Simulation summary

Calculations on LiAgCrO₄ (space group I-4) (+3.6% uniaxial deformation along [001], cell otherwise fixed) with evGW@r2SCAN yield an onset of strong absorption (10 per μm) of 5.854 eV, a reflectance at 589 nm of 8.955 %, a refractive index at 589 nm of 1.854, an extinction coefficient at 589 nm of 0.000, a refractive index at 193 nm of 2.478 and an extinction coefficient at 193 nm of 1.498.
Calculations on orthorhombic germanium(II) sulfide (space group Pnma) (under +3.6% shear between [010] and [001]) with DFT-LDA yield an onset of strong absorption (10 per μm) of 1.822 eV, a reflectance at 589 nm of 43.93 %, a refractive index at 589 nm of 4.636, a refractive index at 193 nm of 1.236 and an extinction coefficient at 193 nm of 2.473. In experiments on unstrained GeS (Pnma), the refractive index is 3.267 (at 589 nm).
With GGA-PBEsol, we obtain for NaSeO4 (space group P-1) (on the lattice of NaSO4) an onset of strong absorption (10 per μm) of 4.389 eV, a reflectance at 589 nm of 9.598 %, a refractive index at 589 nm of 1.898, an extinction coefficient at 589 nm of 0.000, a refractive index at 193 nm of 1.890 and an extinction coefficient at 193 nm of 0.556.
Calculations on CaBi₂HfO₆ (space group R3) (at p = 8 GPa) with GGA-PBEsol yield an onset of strong absorption (10 per μm) of 3.159 eV, a reflectance at 589 nm of 20.59 %, a refractive index at 589 nm of 2.661, an extinction coefficient at 589 nm of 0.000, a refractive index at 193 nm of 2.181 and an extinction coefficient at 193 nm of 1.794.
With HSE12s, we obtain for carbon diselenide (space group Cmce) an onset of strong absorption (10 per μm) of 2.990 eV, a reflectance at 589 nm of 20.82 %, a refractive index at 589 nm of 2.678, an extinction coefficient at 589 nm of 0.000, a refractive index at 193 nm of 1.657 and an extinction coefficient at 193 nm of 0.644.
Calculations on LaAlSe₂ (space group Cm) with r²SCAN yield an onset of strong absorption (10 per μm) of 1.444 eV, a reflectance at 589 nm of 42.47 %, a refractive index at 589 nm of 3.864, an extinction coefficient at 589 nm of 1.791, a refractive index at 193 nm of 1.913 and an extinction coefficient at 193 nm of 2.239.
Calculations on Ga₅H₉ (space group I4mm) with evGW0@r2SCAN yield an onset of strong absorption (10 per μm) of 5.385 eV, a reflectance at 589 nm of 9.573 %, a refractive index at 589 nm of 1.896, an extinction coefficient at 589 nm of 0.000, a refractive index at 193 nm of 2.936 and an extinction coefficient at 193 nm of 0.705.
With GGA-PBEsol, we obtain for aluminium tetraoxycarbide (space group Cmc2₁) (under +2.25% shear between [010] and [100]) an onset of strong absorption (10 per μm) of 5.033 eV, a reflectance at 589 nm of 9.937 %, a refractive index at 589 nm of 1.921, an extinction coefficient at 589 nm of 0.000, a refractive index at 193 nm of 2.365 and an extinction coefficient at 193 nm of 0.790. In experiments on unstrained Al4CO4 (orthorhombic), the refractive index is 2.01 (at 589 nm, greatest principal value).
With evGW0@r2SCAN, we obtain for ordered W₀.₇₅Mo₀.₂₅O₃ (space group I4mm) (-1.2% uniaxial deformation along [100]) an onset of strong absorption (10 per μm) of 2.473 eV, a reflectance at 589 nm of 21.69 %, a refractive index at 589 nm of 2.743, a refractive index at 193 nm of 1.292 and an extinction coefficient at 193 nm of 1.563.
Calculations on ZrSeTe (space group I2₁2₁2₁) (+0.5% uniaxial deformation along [010]) with evGW0@r2SCAN yield an onset of strong absorption (10 per μm) of 2.835 eV, a reflectance at 589 nm of 21.64 %, a refractive index at 589 nm of 2.740, an extinction coefficient at 589 nm of 0.000, a refractive index at 193 nm of 1.462 and an extinction coefficient at 193 nm of 1.522.
Calculations on cadmium diarsenate (space group P-1) (at the lattice parameters of Mg₂As₂O₇) with GGA-PBEsol yield an onset of strong absorption (10 per μm) of 3.737 eV, a reflectance at 589 nm of 14.38 %, a refractive index at 589 nm of 2.220, an extinction coefficient at 589 nm of 0.059, a refractive index at 193 nm of 2.121 and an extinction coefficient at 193 nm of 0.649.
With r2SCANh, we obtain for SrPbSn₂O₆ (space group I-42m) (+3% biaxial strain in (100), no Poisson relaxation) an onset of strong absorption (10 per μm) of 4.053 eV, a reflectance at 589 nm of 13.83 %, a refractive index at 589 nm of 2.184, an extinction coefficient at 589 nm of 0.000, a refractive index at 193 nm of 2.300 and an extinction coefficient at 193 nm of 1.077.
Calculations on wurtzite gallium(III) arsenide (under +1.8% shear between [0001] and [1-100]) with HSE yield an onset of strong absorption (10 per μm) of 2.792 eV, a reflectance at 589 nm of 30.10 %, a refractive index at 589 nm of 3.424, an extinction coefficient at 589 nm of 0.155, a refractive index at 193 nm of 1.931 and an extinction coefficient at 193 nm of 2.914. In the lab, unstrained GaAs (F-43m) shows a refractive index of 3.3 (298 K).
With r²SCAN, we obtain for Sr₂AgO₂I (space group R-3m) (at the lattice parameters of Sr₂AgO₂Br) an onset of strong absorption (10 per μm) of 3.446 eV, a reflectance at 589 nm of 13.68 %, a refractive index at 589 nm of 2.174, an extinction coefficient at 589 nm of 0.000, a refractive index at 193 nm of 2.399 and an extinction coefficient at 193 nm of 0.975.
With GGA-PBEsol, we obtain for lanthanum trifluoride (space group P6₃/mmc) (-2% uniaxial deformation along [0001]) an onset of strong absorption (10 per μm) of 6.819 eV, a reflectance at 589 nm of 7.542 %, a refractive index at 589 nm of 1.757, an extinction coefficient at 589 nm of 0.000, a refractive index at 193 nm of 2.130 and an extinction coefficient at 193 nm of 0.007. As measured, unstrained LaF3 (P-3c1) has a refractive index of 1.601 (single crystal, at 632.8 nm, 300 K).
Calculations on CaSF6 (space group C2/m) with HSE yield an onset of strong absorption (10 per μm) of 5.464 eV, a reflectance at 589 nm of 5.778 %, a refractive index at 589 nm of 1.633, an extinction coefficient at 589 nm of 0.000, a refractive index at 193 nm of 0.115 and an extinction coefficient at 193 nm of 0.990.